First-principles data

| crystal | symmetry | system | functional | remark | result | expt. |
|---|---|---|---|---|---|---|
| Zr2WTiSe8 | C2/m | sheet, 2 layers | DFT-LDA | - | electron work function 5.44 eV | - |
| Ga<sub>3</sub>Al<sub>4</sub>P<sub>7</sub> | R3m | neutral Ga on the Al site (site 2 of 4), 42-atom cell, from the pure elements | PET-OMAD-S (machine-learned potential) | - | E<sub>form</sub> 0.34 eV | - |
| gamma-AlH<sub>3</sub> | - | (100) surface, 8.1 Å film | GGA-PBEsol | - | film thickness (nucleus to nucleus) 8.253 Å; separation of the closest pair of atoms 1.583 Å | - |
| Li4NH | I41/a | (001) surface, 4.9 Å film | rSCAN | - | conduction band minimum below the vacuum level 1.37 eV | - |
| ScCu<sub>3</sub>In<sub>2</sub>O<sub>6</sub> | C2/m | (010) surface, 9.8 Å film | r2SCAN+D3(BJ)-ATM | - | conduction band minimum below the vacuum level 3.48 eV | - |
| wurtzite LiCl | - | - | r2SCAN meta-GGA | - | calculated direct gap E<sub>g</sub>,dir 6.574 eV | LiCl (rock salt, Fm-3m): band gap 9.4 eV (mostly low-temperature values) |
| TaSi<sub>3</sub>C<sub>4</sub> | P3m1 | (11-20) surface, 4.7 Å film | r2SCAN meta-GGA | doubtful: it includes the strain energy of another functional's geometry | surface formation energy 2.47 J m⁻² | - |
| A15 Nb3Al | Pm-3n | Mo substituting for Nb, 1 in 24 | GGA-PBEsol | - | electronic DOS in a window of about ±0.4 eV centered on the Fermi energy 1.241 states/eV per atom | - |